Computed values

Nb3Fe in P4/mmm, #123 by AM05+SOC => total magnetic moment per atom 0.1 Bohr magnetons per atom